DFT results

According to HSE06, O13 Sb6 (C2) has a calculated smallest direct band-gap energy E$_{g}$,dir of 3.08 eV.